Task: estimate the RPBE on rescaled r²SCAN geometries result for decohesion at a (111) layer of germanium atoms substituting for copper in Cu in Fm-3m (4.52 Ge per nm² or 1 per 4 primitive cells of the plane, neutral cell, cut between atomic planes 2.06 Å apart) (remark: not checked against measurements).
Answer: ideal work of separation to form two relaxed surfaces 1.767 J/m²